At the r2SCAN+rVV10 level, wurtzite GaN with Be on 8.33% of the cation sites and Hf on 8.33% of the cation sites (stress-free, one quasi-random Ga40Be4Hf4N48 cell) (remark: not checked against measurements) shows an electromechanical coupling kt² of 2.6 %.
According to DFT-LDA, magnesium- and silicon-codoped wurtzite GaN, with 8.33% and 8.33% of cation sites occupied, respectively ((0001) film at +2% biaxial strain, one quasi-random Ga40Mg4Si4N48 cell) (remark: not checked against measurements) has an electromechanical coupling kt² of 3.6 %.
According to DFT-LDA, wurtzite-type ZnO substituted with lithium on 4.17% of the cation sites and compensating oxygen vacancies on 2.08% of the oxygen sites (stress-free, one quasi-random Zn46Li2O47 cell) (remark: not checked against measurements) has an electromechanical coupling kt² of 7.8 %.
According to r2SCAN meta-GGA, w-ZnO with 8.33% S on the anion sublattice (stress-free, Zn48O44S4 cell) (remark: not checked against measurements) has an electromechanical coupling kt² of 6.9 %.
According to r2SCAN+rVV10, wurtzite ZnS with Mg on 4.17% of the cation sites (stress-free, one quasi-random Zn46Mg2S48 cell) (remark: not checked against measurements) has an electromechanical coupling kt² of 0.5 %.
At the DFT (PBEsol) level, wurtzite ZnS with Ca on 4.17% of the cation sites (stress-free, one quasi-random Zn46Ca2S48 cell) (remark: not checked against measurements) shows an electromechanical coupling kt² of 0.7 %.